Calculated properties

Crystal; Space group; Case; Theory; Substitutional energy [eV]
CoAg2Al3; P3m1; Ge substituting for Al (site 3 of 3), 1 in 12; PBE; 0.56
trigonal ordered Sn₀.₂Si₀.₈C; P3m1, No. 156; Ga_Si defect (site 1 of 4), sublattice concentration 1/16; PET-MAD-S 1.6 (machine-learned potential); 1.59
cuprite Cu₂O; -; P_O defect, sublattice concentration 1/8; PBEsol; 2.41
SnSSe; P3m1; As substituting for S (site 3 of 3), 1 in 12; PBE+D3(BJ); 1.85